Computed values

With r²SCAN, we obtain for ordered Hf₀.₅Zr₂.₅Si₂ (P4/m, tetragonal) a Fermi-level density of states of 0.72 per eV per atom.
Calculations on GaH₂Cl₃ (Cmcm, orthorhombic) with r²SCAN+rVV10 yield an electron band mass of 0.96 m0.
Calculations on Co3Ga (I4/mmm) with r²SCAN yield a plasma energy of 6.29 eV, a Fermi-surface rms average of v_F of 5.52 ×10⁵ m/s, a ρ_0 × λ of 9.10 ×10⁻¹⁶ Ω m², a plasma frequency along the direction where it is lowest of 6.10 eV, a ħω_p (max) of 6.66 eV and a ρλ product along the best axis of 8.66 ×10⁻¹⁶ Ω m².
Calculations on Cr₃CoRh₄ (I4/mmm, tetragonal) with r²SCAN yield a partial DOS of Cr 3d states at E_F per eV and Cr atom of 0.79, a partial DOS of Co 3d states at E_F per eV and Co atom of 0.69 and a partial DOS of Rh 4d states at E_F per eV and Rh atom of 0.66.
Calculations on CaRhIn₄ (Cmcm, orthorhombic) with r²SCAN yield an interband contribution to ε_2 at 3 eV of 11 and an interband contribution to ε_2 at 5 eV of 5.3.
With r²SCAN + spin-orbit coupling, we obtain for CrFe₄Ir (F4̄3m, cubic) an orbital moment of Cr for a-axis magnetisation of 0.019 μB, an orbital moment of Fe for a-axis magnetisation of 0.058 μB and an orbital moment of Ir for a-axis magnetisation of 0.067 μB.
With r²SCAN, we obtain for La2Cu4Sn3Ge (P-4m2) a bandwidth of hyperbolic dispersion of 0.00 eV and an average interband ε₂ between 800 and 2500 nm of 29.
Calculations on cubic double perovskite Ba₂GdNbO₆ with r²SCAN yield a valence band effective density of states N_v at 300 K of 1.5e+20 cm^-3, an energy separation to the next valence band of the same spin of 0.00 eV and an energy spacing ΔE between the α- and β-spin valence-band tops of 0.14 eV.
Calculations on FrVP₂S₇ (C2, monoclinic) with r²SCAN+rVV10 yield an electron effective mass perpendicular to the bc plane of 4.0 m0, an effective mass of electrons along the crystallographic b axis of 26 m0 and a c-axis electron effective mass of 42 m0.
With r²SCAN, we obtain for Li₄Sr₃Ge₂N₆ (C2/m, monoclinic) an electron band mass of 0.38 m0.
Calculations on LaMgSn₆ (P4/mmm, tetragonal) with r²SCAN yield a perceptual lightness L* of 88, an a* value of 0.00, a CIELAB b* of 2 and a CIELAB chroma of 2.
Calculations on SrCa₂Pd₇B₂ (R3̄m, rhombohedral) with r²SCAN yield a Pd 4d electron count per atom (filled states) of 9.3, an E_F-referenced center of mass of the occupied Pd 4d partial DOS of -3.37 eV, a B 2p electron count per atom (filled states) of 2.4 and an E_F-referenced center of mass of the occupied B 2p partial DOS of -4.49 eV.